a single gas-phase pair of neutral F and Hg atoms (head-on approach along the lowest potential curve found, at the stated c.m. energy) was studied in scalar-relativistic r²SCAN (remark: not checked against measurements), where its distance of closest approach (at 1 eV) equals 1.626 Å, its distance of closest approach (at 3 eV) equals 1.543 Å, its distance of closest approach (at 10 eV) equals 1.389 Å, its distance of closest approach (at 30 eV) equals 1.200 Å, its distance of closest approach (at 100 eV) equals 0.957 Å and its distance of closest approach (at 300 eV) equals 0.732 Å.
Within scalar-relativistic PBE0, a single gas-phase pair of neutral Cs and Os atoms (head-on approach along the lowest potential curve found, at the stated c.m. energy) (remark: not checked against measurements) is found to have a distance of closest approach (at 300 eV) of 1.021 Å, a distance of closest approach (at 1000 eV) of 0.765 Å and a distance of closest approach (at 3000 eV) of 0.564 Å.
a single gas-phase pair of neutral P and Hf atoms (head-on approach along the lowest potential curve found, at the stated c.m. energy) was studied in scalar-relativistic MP2 (remark: not checked against measurements), where its distance of closest approach (at 1000 eV) equals 0.567 Å.
a single gas-phase pair of neutral Hf and Re atoms (head-on approach along the lowest potential curve found, at the stated c.m. energy) was studied in scalar-relativistic LDA (remark: not checked against measurements), where its distance of closest approach (at 300 eV) equals 0.969 Å, its distance of closest approach (at 1000 eV) equals 0.752 Å and its distance of closest approach (at 3000 eV) equals 0.575 Å.
a single gas-phase pair of neutral Na and Nb atoms (head-on approach along the lowest potential curve found, at the stated c.m. energy) was studied in scalar-relativistic LDA (remark: not checked against measurements), where its distance of closest approach (at 1 eV) equals 2.035 Å, its distance of closest approach (at 3 eV) equals 1.803 Å, its distance of closest approach (at 10 eV) equals 1.506 Å, its distance of closest approach (at 30 eV) equals 1.247 Å, its distance of closest approach (at 100 eV) equals 0.942 Å and its distance of closest approach (at 300 eV) equals 0.695 Å.
an isolated pair of neutral Rb and W atoms (lowest electronic state found, head-on collision, by centre-of-mass energy) was studied in scalar-relativistic PBE0 (remark: not checked against measurements; lacks spin-orbit coupling, which matters here), where its distance of closest approach (at 1 eV) equals 2.307 Å, its distance of closest approach (at 3 eV) equals 2.072 Å, its distance of closest approach (at 10 eV) equals 1.769 Å, its distance of closest approach (at 30 eV) equals 1.489 Å and its distance of closest approach (at 100 eV) equals 1.191 Å.
a single gas-phase pair of neutral B and Sc atoms (head-on approach along the lowest potential curve found, at the stated c.m. energy) was studied in scalar-relativistic LDA (remark: not checked against measurements), where its distance of closest approach (at 1000 eV) equals 0.3037 Å and its distance of closest approach (at 3000 eV) equals 0.179 Å.
a single gas-phase pair of neutral Ga and Hf atoms (head-on approach along the lowest potential curve found, at the stated c.m. energy) was studied in scalar-relativistic ωB97M-V (remark: not checked against measurements), where its distance of closest approach (at 300 eV) equals 0.877 Å, its distance of closest approach (at 1000 eV) equals 0.657 Å and its distance of closest approach (at 3000 eV) equals 0.481 Å.
an isolated pair of neutral K and Xe atoms (lowest electronic state found, head-on collision, by centre-of-mass energy) was studied in scalar-relativistic CCSD(T) (remark: not checked against measurements), where its distance of closest approach (at 1000 eV) equals 0.608 Å and its distance of closest approach (at 3000 eV) equals 0.4134 Å.
a single gas-phase pair of neutral Cu and Xe atoms (head-on approach along the lowest potential curve found, at the stated c.m. energy) was studied in scalar-relativistic ωB97M-V (remark: not checked against measurements), where its distance of closest approach (at 1 eV) equals 2.154 Å, its distance of closest approach (at 3 eV) equals 1.919 Å, its distance of closest approach (at 10 eV) equals 1.647 Å, its distance of closest approach (at 30 eV) equals 1.388 Å, its distance of closest approach (at 100 eV) equals 1.109 Å and its distance of closest approach (at 300 eV) equals 0.879 Å.
a single gas-phase pair of neutral Ni and Zn atoms (head-on approach along the lowest potential curve found, at the stated c.m. energy) was studied in scalar-relativistic r²SCAN (remark: not checked against measurements), where its distance of closest approach (at 1000 eV) equals 0.538 Å and its distance of closest approach (at 3000 eV) equals 0.3833 Å.
a single gas-phase pair of neutral Rh and Ba atoms (head-on approach along the lowest potential curve found, at the stated c.m. energy) was studied in scalar-relativistic MP2 (remark: not checked against measurements), where its distance of closest approach (at 30 eV) equals 1.435 Å, its distance of closest approach (at 100 eV) equals 1.203 Å and its distance of closest approach (at 300 eV) equals 0.976 Å.